Calculated properties

amorphous Al2O3 with 7.2 OH per nm², O atom (bonded to C and Hf; O-C 1.40 Å, O-Hf 1.93 Å) of intact adsorbed Hf(OiPr)4, coverage 0.45 per nm²; r2SCAN+rVV10 (remark: one small patch, and a learned potential made the glass; the surface is metastable, as it has a lower form); height h above the top non-H atom of the adsorbate-free slab: 2.3 Å
gas-phase dissociation ZrCl3(dmae)⁻ → ZrCl2(dmae)⁻ + Cl, dmae: 2-dimethylaminoethoxo; ωB97M-V//ωB97X-D3(BJ) (remark: not checked against measurements); dissociation energy at 0 K: 5.27 eV
Be-doped GaP (F-43m, 7.7×10²⁰ cm⁻³, 3.12% of Ga sites substituted), periodic charge-neutral doping, pristine r2SCAN lattice constants, SOC not included; HSE06 on r2SCAN geometries (remark: not checked against measurements); rms hole–impurity matrix element times supercell volume at momentum transfer 0.58 Å⁻¹, 0.27 eV from the band edge: 21 eV Å³
clean m-HfO2(001), etch step *HfF2 + HF(g) → *HfF2-F + H (on 1 O), where F is shared with Hf (HF splitting its H-F bond; once the site has reacted with 2 HF), surface unit cell of 1.06 nm²; rev-vdW-DF2//r2SCAN+rVV10 (remark: not checked against measurements; other bonds change too; the surface is metastable, as it has a lower form); E_product − E_reactants for the same dissociation (reactants separated, product the lowest in energy found and possibly bonded otherwise than written): -1.40 eV
threefold-coordinated Si atom bonded to two Si and one O, close to the Al2O3/Si(001) interface, 0.6 Å into the Si from interface 1, the upper (001) face of Si against Al2O3, total charge 0, reaction: among the atoms of Si-H + HCl, a step that breaks Si-H and O-H and forms Si-Cl, Al-O and H-H; HISS (remark: one path at one site in one model; the products have a lower arrangement; not checked against measurements); reaction energy: 0.65 eV
La-doped polar orthorhombic ZrO2 (Pca2₁) with La on 12.5% of cation sites and charge-compensating vacancies on 3.12% of O sites, in-plane lattice fixed to the polar phase's (001) plane at 0% biaxial strain, most stable orientation of this phase, one Zr28La4O62 special quasirandom structure; r2SCAN+rVV10 (remark: not checked against measurements; the polar phase is strongly distorted; the best-oriented polar phase is strongly distorted); energy relative to the polar orthorhombic Pca2_1 film: 0.0 meV per formula unit
reaction Rh(EtCp)(CO)2(g) + 0.1786 CH3CH2OH(g) → Rh(s) + 5/7 cyclo[C(CHCH3)CHCHCHCH](g) + 2.179 CH2CO(g); CCSD(T) with measured sublimation enthalpies; enthalpy of reaction at 298 K: 3.04 eV
CH3CH(CH3)OH(ads) → CH3CH(CH2)OH(ads) + H(ads) on Ru(0001) with 1.3 nm⁻² of preadsorbed 2,4-dimethylpentadienyl, 1.59 nm² cell, dmpd: 2,4-dimethylpentadienyl; harmonic transition-state theory on r2SCAN+rVV10//rev-vdW-DF2 (remark: the same calculation in rev-vdW-DF2 missed its lab check on clean surfaces' barriers; may be too fast, as any rise to the separated fragments isn't counted); log10(k_f/s⁻¹) at 200 °C: 7.0; log10(k_f/s⁻¹) at 300 °C: 7.9; log10(k_f/s⁻¹) at 400 °C: 8.5
β-ZrF4(100) surface, reaction Zr* + 4 F* + iPrOH(g) → Zr vacancy + ZrF3(OiPr)(g) + HF(g) at a top Zr atom (originally bonded to 6 F), surface unit cell of 1.54 nm²; ωB97M-V//r2SCAN+rVV10 (remark: r2SCAN+rVV10 missed its lab check on which materials etch); overall reaction energy per atom removed: 3.82 eV
the reaction HCOOH* → HCO* + OH* on Ir(111) precovered with 2.9 CH2CHCH2 per nm², 1.03 nm² cell; harmonic transition-state theory on rev-vdW-DF2 (remark: this method missed its lab check on clean surfaces' barriers; any barrier to entering the layer is left out); log10 γ (reaction probability per gas-phase collision with the surface, no blocking by the layer, 300 °C): -2.2
clean Co(0001) surface, surface Co atom (bonded to 9 Co, and to C and Co of the adsorbate; level with the adsorbate-free surface's top heavy atom; one of 2 alike) beside intact adsorbed CoCp(CO)2, coverage 1.19 × 10¹⁴ cm⁻²; r2SCAN on r2SCAN+rVV10 geometries; Q_Bader of Co (ground state): 0.06 e; Bader atomic charge q(Co) in the core-hole final state, hole charge counted: -0.05 e; ground-state local spin moment of Co: 1.61 μ_B; Co local magnetic moment (spin part, with core hole): 0.38 μ_B
the gas-phase protolysis TaCl5 + CH3SH → Ta(CH3S)Cl4 + HCl; transition-state theory with Eckart tunneling on ωB97M-V//ωB97X-D3(BJ) (remark: this method missed its lab check on rates); log10 of the high-pressure-limit rate constant (cm³ molecule⁻¹ s⁻¹) at 100 °C: -18.1; log10 of the high-pressure-limit rate constant (cm³ molecule⁻¹ s⁻¹) at 200 °C: -17.3; log10 of the high-pressure-limit rate constant (cm³ molecule⁻¹ s⁻¹) at 300 °C: -16.7; log10 of the high-pressure-limit rate constant (cm³ molecule⁻¹ s⁻¹) at 400 °C: -16.2
gas-phase protolysis MnCp2 + CH3C(O)OH → Mn(CH3C(O)O)Cp + CpH; r2SCAN-D4//ωB97X-D3(BJ) (remark: the same calculation in ωB97M-V missed its lab check on transition metals' reaction enthalpies; a ground state's spin is unsure); ΔH_r(T = 298 K): -33.2 kJ/mol
protolytic elimination of C2H6 from Al(C2H5)2(NH2) + NH3 to form Al(C2H5)(NH2)2 in the gas phase; ωB97X-D3(BJ); ΔS‡(298 K, 1 bar) relative to separated reactants on the singlet surface: -137.0 J/(mol K); ΔE_ZPE (singlet TS minus separated reactants): -4.4 kJ/mol
formation of the ScCl(NiPr2)⁺/Cl⁻ ion pair (cation rearranged) in electron collisions with free ScCl2(NiPr2) molecules; B2GP-PLYP-D3(BJ)//ωB97X-D3(BJ) (remark: not checked against measurements); thermodynamic energy threshold E_thr at 0 K: 7.49 eV
OH-terminated amorphous Ta2O5 (4.7 OH/nm²), reaction O-H* + O-AlMe(OiPr)* → (O)2Al(OiPr)* + CH4 (later ligand exchange; following O-H* + AlMe2(OiPr) → O-AlMe(OiPr)* + CH4; the grafted Al is bonded to one O and one OH of the surface), surface cell area 1.27 nm²; transition-state theory on ωB97M-V//r2SCAN+rVV10 (remark: r2SCAN+rVV10 missed its lab check on barriers; may be largely strain; one patch of a glass that a learned potential made); log10 of k in 1/s for the activated step at a temperature of 100 °C: -0.7; log10 of k in 1/s for the activated step at a temperature of 200 °C: 2.1; log10 of k in 1/s for the activated step at a temperature of 300 °C: 3.8; log10 of k in 1/s for the activated step at a temperature of 400 °C: 5.1
clean Al(111) surface, one impact of a neutral 25 eV Ar atom, perpendicular incidence, nominal impact point 0.1 Å from the topmost Al, incidence axis 0.10 Å from Al in the top layer and 1.54 Å from Al 2.5 Å below that layer, T_s = 0 K, depth zero at the host's topmost atom and increasing into the bulk; r2SCAN molecular dynamics (remark: one trajectory, not a mean); ΔE_pot(t = 1.2 fs): -0.03 eV; ΔE_pot(t = 7.1 fs): 0.06 eV; ΔE_pot(t = 13 fs): 0.56 eV; ΔE_pot(t = 19.1 fs): 2.68 eV; ΔE_pot(t = 26 fs): 11.48 eV; ΔE_pot(t = 27.5 fs): 10.85 eV
amorphous GeS2 with one added Co atom, 0 charge state, average over supercells; DD-PBE0 on r2SCAN geometries (remark: not checked against measurements; a learned potential made the glass; charge or spin leaves the guest in some cells; an electronic state is unsure; the guest binds to a flaw of the glass in some cells); overall barrier to travel 10 Å from the most stable position: 1.66 eV
reaction of HCl with GeH2(OH)–SeGeH3 (model compound for GeSe) that cleaves the Ge–Se linkage in aqueous solution, explicit solvation by 3 extra waters, 1 molar etchant in preassociated form, associative channel; PBE0-D3(BJ)/SMD//B3LYP-D4 (remark: this method missed its lab check); largest free energy barrier at 25 °C measured from the reactants or any preceding minimum: 55.8 kJ/mol; log10 of the Eyring rate constant per bond (s⁻¹) at 25 °C and 1 M preassociated etchant: 3.0
Ge dangling bond (backed by two Ge and one Si) with N in place of the Ge near the interface of SiO2 on relaxed Si0.25Ge0.75(001), in the Si0.25Ge0.75, 0.5 Å away from interface 2; HSE06 (remark: one site in one model; shallow levels aren't counted); stable charge state q for E_F anywhere in the Si0.25Ge0.75 band gap: 0.00 e
β-Si3N4(0001) with F and NH coverages of 6.0 and 6.0 nm⁻², etch step (*N)2(*NH)SiF + HF(g) + H2O(g) → (*N)(*NH)SiF2 + *NH + H2O(g) (HF breaking the Si-N back bond (to *N), with H2O as the proton's relay), 1.50 nm² supercell; HSE06-D3(BJ)//r2SCAN+rVV10 (remark: r2SCAN+rVV10 missed its lab check on barriers); forward barrier from the adsorbed state: 1.38 eV; TS energy relative to isolated reactants: 0.48 eV; transition-state energy relative to the adsorbed products: 0.70 eV
GaN (wurtzite), Be content 4.17% and Hf content 4.17% of cation sites, 0 GPa, Ga44Be2Hf2N48 quasirandom supercell, single configuration; PBEsol (remark: not checked against measurements); low-frequency dielectric constant for E ⊥ c, clamped cell: 10.35; static dielectric tensor component ε_33 at fixed strain: 11.60
adsorbed bismuth cluster of 4 atoms on single-layer WS2, most favorable adsorption geometry found, cluster unreacted with the surface; rev-vdW-DF2 (remark: the same calculation in r2SCAN+rVV10 missed its lab check); average adatom–adatom binding energy per atom of the cluster, isolated-adatom reference (positive = attractive): 2.08 eV; energy required to detach a single atom from the cluster onto the bare surface as an isolated adatom: 3.38 eV; average binding energy per atom of the supported cluster, free-atom reference (positive = bound): 2.41 eV; fragmentation energy into adsorbed clusters of 2 and 2 atoms: 2.94 eV
wurtzite aluminum nitride (space group P6_3mc, hexagonal), scandium dopant on an aluminum site complexed with a zirconium dopant on an aluminum site (ScAl–ZrAl), charge +1, atom: Zr with 4 N at 2.03 to 2.06 Å, part of the defect; r2SCAN; QTAIM atomic charge of Zr in the ground state: 2.25 e